DFT results

Sc3Se2Te2 (#12) by PBEsol (remark: without LO-TO splitting) -> highest phonon wavenumber at q = 0 (without LO–TO splitting) 262 1/cm
Al2MgSe4 (#121) by r2SCAN+D3(BJ) (remark: without LO-TO splitting) -> highest phonon wavenumber at q = 0 (without LO–TO splitting) 422 1/cm
SnRh2Y (#139) by MACE-MPA-0 (machine-learned potential) (remark: doubtful: it relaxed to a cell whose proportions differ from the given one's by over 8%; without LO-TO splitting) -> highest phonon wavenumber at q = 0 (without LO–TO splitting) 180 1/cm
Cd4Mg2S3Se3 (#156) by PET-MAD-S 1.6 (machine-learned potential) (remark: without LO-TO splitting) -> highest phonon wavenumber at q = 0 (without LO–TO splitting) 371 1/cm
ReK2RbO4 (#82), biaxially strained by -0.8% in the (001) plane by SevenNet-0 (machine-learned potential) (remark: without LO-TO splitting) -> highest phonon wavenumber at q = 0 (without LO–TO splitting) 760 1/cm
CuMoO4-III (P-1), -4.5% biaxial strain in the (010) plane by PET-OMat-S (machine-learned potential) (remark: not the ground state; without LO-TO splitting) -> highest phonon wavenumber at q = 0 (without LO–TO splitting) 819 1/cm
Nb2Pd3O8 (#2) by r2SCAN (remark: without LO-TO splitting) -> highest phonon wavenumber at q = 0 (without LO–TO splitting) 779 1/cm
RhLa2CaSr (#123) by PBEsol (remark: without LO-TO splitting) -> highest phonon wavenumber at q = 0 (without LO–TO splitting) 192 1/cm
ZnHf2N (#194) by SOGGA (remark: without LO-TO splitting) -> highest phonon wavenumber at q = 0 (without LO–TO splitting) 572 1/cm
NbNi2 (Immm), +1.2% biaxial strain in the (001) plane by PBEsol (remark: without LO-TO splitting) -> highest phonon wavenumber at q = 0 (without LO–TO splitting) 241 1/cm
Ag2HfP2 (P-3m1) by PET-MAD-S 1.6 (machine-learned potential) (remark: without LO-TO splitting) -> highest phonon wavenumber at q = 0 (without LO–TO splitting) 304 1/cm
Al3InSb4 (#156), biaxially strained by +3% in the (11-20) plane by r2SCAN (remark: without LO-TO splitting) -> highest phonon wavenumber at q = 0 (without LO–TO splitting) 306 1/cm
LuPdCuSn (F-43m), on the lattice of ScPdCuSn by HSE06 (remark: without LO-TO splitting) -> highest phonon wavenumber at q = 0 (without LO–TO splitting) 160 1/cm
Pb2SeS (#12) by PET-OMat-S (machine-learned potential) (remark: without LO-TO splitting) -> highest phonon wavenumber at q = 0 (without LO–TO splitting) 193 1/cm
SnGe7C4 (#156), uniaxial ε_[11-20] = +1%, ε_⊥ = 0 by PET-MAD-S 1.6 (machine-learned potential) (remark: without LO-TO splitting) -> highest phonon wavenumber at q = 0 (without LO–TO splitting) 700 1/cm
Na4H2O2BrCl (#6) by PBEsol (remark: without LO-TO splitting) -> highest phonon wavenumber at q = 0 (without LO–TO splitting) 3623 1/cm